First-principles data

According to r2SCAN, a substitutional Au impurity at the Ag site in MgAg<sub>2</sub>In in Fm-3m (1 in every 16 substituted) (remark: doubtful) has a near-Fermi-level density of states (DOS, window half-width ≈ 0.4 eV) of 0.226 states/eV per atom.
At the PBEsol level, Au substituting for Pd in PdCuIn4 in I422 (25% Au) shows a near-Fermi-level density of states (DOS, window half-width ≈ 0.4 eV) of 0.380 states/eV per atom.
According to HSE06, Ca2Zn4AlGe3 in P-4m2 has a near-Fermi-level density of states (DOS, window half-width ≈ 0.4 eV) of 0.158 states/eV per atom.
At the HSE06 level, a substitutional Ti impurity at the Sc site in ScSnTe in P4/nmm (1 in every 8 substituted) shows a near-Fermi-level density of states (DOS, window half-width ≈ 0.4 eV) of 0.328 states/eV per atom.
According to HSE06, neutral antisite Ag on the Au sublattice (next to 6 Ag, 4 Au and 2 Ga) in Au<sub>5</sub>Ag<sub>6</sub>Ga in C2/m (36-site supercell) has a near-Fermi-level density of states (DOS, window half-width ≈ 0.4 eV) of 0.240 states/eV per atom.
At the PBEsol level, a substitutional Ag impurity at the Ir site (next to 6 Ir and 6 Ta) in Ta<sub>4</sub>Ir<sub>5</sub> in I4/mmm (1 in every 15 substituted) shows a near-Fermi-level density of states (DOS, window half-width ≈ 0.4 eV) of 0.681 states/eV per atom.
According to HSE06, neutral interstitial Al in HfPt<sub>5</sub>Al in P4/mmm (28-site supercell) has a near-Fermi-level density of states (DOS, window half-width ≈ 0.4 eV) of 0.088 states/eV per atom.
At the rev-vdW-DF2 level, a substitutional Te impurity at the W site in WAs<sub>2</sub> in C2/m (1 in every 12 substituted) shows a near-Fermi-level density of states (DOS, window half-width ≈ 0.4 eV) of 0.413 states/eV per atom.
At the PBEsol level, NbPd14Ag in P4/mmm shows a near-Fermi-level density of states (DOS, window half-width ≈ 0.4 eV) of 1.115 states/eV per atom.
At the PBEsol level, Hf<sub>2</sub>WAl<sub>2</sub>Ga in C2/m shows a near-Fermi-level density of states (DOS, window half-width ≈ 0.4 eV) of 0.602 states/eV per atom, a polycrystalline shear modulus in the Voigt-Reuss-Hill approximation of 96.30 GPa, a Young's modulus (Voigt–Reuss–Hill average) of 239.0 GPa, a max. Γ phonon freq. (computed cell) of 463.2 1/cm, a ΔE<sub>mix</sub> vs. R-3m Hf<sub>2</sub>WAl<sub>3</sub> and R-3m Hf<sub>2</sub>WGa<sub>3</sub> of -10.18 meV atom⁻¹ and a VRH Poisson's ratio of 0.241.
At the PBEsol level, BiAs3 in R-3m shows a near-Fermi-level density of states (DOS, window half-width ≈ 0.4 eV) of 0.229 states/eV per atom.
At the r²SCAN+rVV10 level, Fe3PtPdNi7 in Pmm2 shows a near-Fermi-level density of states (DOS, window half-width ≈ 0.4 eV) of 0.622 states/eV per atom, a spin polarisation of the electronic states near the Fermi level of -57.29 % and a highest spin magnetic moment among all atomic sites of 3.354 Bohr magnetons.
At the TM level, Au substituting for Pd in Sc3Pd2Ni in P4/mmm (1 in 8) shows a near-Fermi-level density of states (DOS, window half-width ≈ 0.4 eV) of 0.704 states/eV per atom.
At the rev-vdW-DF2 level, a neutral C vacancy defect (site 1 of 6) in Nb<sub>3</sub>WSi<sub>2</sub>C<sub>6</sub> in P3m1 (36-site supercell) shows a near-Fermi-level density of states (DOS, window half-width ≈ 0.4 eV) of 0.483 states/eV per atom.
At the HSE06 level, a substitutional W impurity at the Hf site (6-fold site) in Hf<sub>3</sub>Ge<sub>2</sub> in P4/mbm (1 in every 18 substituted) shows a near-Fermi-level density of states (DOS, window half-width ≈ 0.4 eV) of 0.450 states/eV per atom.
According to rVV10, a substitutional Br impurity at the Te site (site 3 of 3) in ordered PtSe<sub>1.4</sub>Te<sub>0.6</sub> in P1 (1 in every 6 substituted) has a near-Fermi-level density of states (DOS, window half-width ≈ 0.4 eV) of 0.376 states/eV per atom.
According to r2SCAN, Ba<sub>5</sub>TaN<sub>4</sub>F<sub>2</sub> in Amm2 has a near-Fermi-level density of states (DOS, window half-width ≈ 0.4 eV) of 0.196 states/eV per atom.
At the r²SCAN+SOC level, La<sub>2</sub>ScIr<sub>4</sub>Ga<sub>3</sub> in C222 shows a near-Fermi-level density of states (DOS, window half-width ≈ 0.4 eV) of 0.526 states/eV per atom.
According to HISS, a substitutional Ga impurity at the In site (next to 2 In, 6 La and 4 Rh) in La<sub>2</sub>Rh<sub>2</sub>In<sub>3</sub> in C2/m (x_Ga = 16.7%) has a near-Fermi-level density of states (DOS, window half-width ≈ 0.4 eV) of 0.490 states/eV per atom.
At the SCAN+rVV10 level, neutral antisite S on the Te sublattice (site 1 of 2) in Y<sub>8</sub>As<sub>3</sub>Te<sub>4</sub>S in R-3m (32-site supercell) shows a near-Fermi-level density of states (DOS, window half-width ≈ 0.4 eV) of 0.367 states/eV per atom.
According to r2SCAN, NbMoSi in Pnma has a near-Fermi-level density of states (DOS, window half-width ≈ 0.4 eV) of 0.645 states/eV per atom.
According to rev-vdW-DF2, Ca2Pt2Pd2P3 in I-4m2 has a near-Fermi-level density of states (DOS, window half-width ≈ 0.4 eV) of 0.392 states/eV per atom.
At the PBEsol level, Mn substituting for Ir (14-fold site) in Zr3Ir4 in R-3 (1 in 16) shows a near-Fermi-level density of states (DOS, window half-width ≈ 0.4 eV) of 0.664 states/eV per atom, a spin polarisation of the electronic states near the Fermi level of -4.00 %, a total magnetic moment per cell of 4.496 Bohr magnetons and a highest spin magnetic moment among all atomic sites of 3.727 Bohr magnetons.
According to rev-vdW-DF2, a neutral In vacancy defect (6-fold site) in a sheet of In<sub>3</sub>Se<sub>4</sub> (28-site supercell) has a near-Fermi-level density of states (DOS, window half-width ≈ 0.4 eV) of 0.127 states/eV per atom.
At the PBEsol level, a neutral Si vacancy defect (site 1 of 2) in Mo<sub>2</sub>Si<sub>3</sub>C<sub>5</sub> in Cm (30-site supercell) shows a near-Fermi-level density of states (DOS, window half-width ≈ 0.4 eV) of 0.413 states/eV per atom.
According to LDA, neutral antisite Se on the Sn sublattice in a sheet of MnSnSe<sub>4</sub> (36-site supercell) has a near-Fermi-level density of states (DOS, window half-width ≈ 0.4 eV) of 0.345 states/eV per atom, a spin polarisation of the electronic states near the Fermi level of -16.37 %, a total magnetic moment per cell of 16.41 Bohr magnetons and a highest spin magnetic moment among all atomic sites of 2.731 Bohr magnetons.
According to HSE06, BaIrP in P2<sub>1</sub>3 has a near-Fermi-level density of states (DOS, window half-width ≈ 0.4 eV) of 0.245 states/eV per atom.
At the PBEsol level, a neutral Zn vacancy (9-fold site) in Zr2Zn3 in P4/mbm (30-atom cell) shows a near-Fermi-level density of states (DOS, window half-width ≈ 0.4 eV) of 0.607 states/eV per atom.
According to r2SCAN, Ba7YAu2Ga2 in I4/mmm (close pair) has a near-Fermi-level density of states (DOS, window half-width ≈ 0.4 eV) of 0.927 states/eV per atom.
According to r2SCAN, a substitutional P impurity at the Sb site in Hf<sub>10</sub>VSnSb<sub>4</sub> in C2 (1 in every 8 substituted) has a near-Fermi-level density of states (DOS, window half-width ≈ 0.4 eV) of 0.721 states/eV per atom.
At the r2SCAN level, a substitutional Ga impurity at the Si site in LaPd<sub>2</sub>Al<sub>4</sub>Si in P4/nmm (1 in every 4 substituted) shows a near-Fermi-level density of states (DOS, window half-width ≈ 0.4 eV) of 0.353 states/eV per atom.
According to PBEsol, Hf<sub>2</sub>NbC<sub>3</sub> in P-3m1 has a near-Fermi-level density of states (DOS, window half-width ≈ 0.4 eV) of 0.254 states/eV per atom.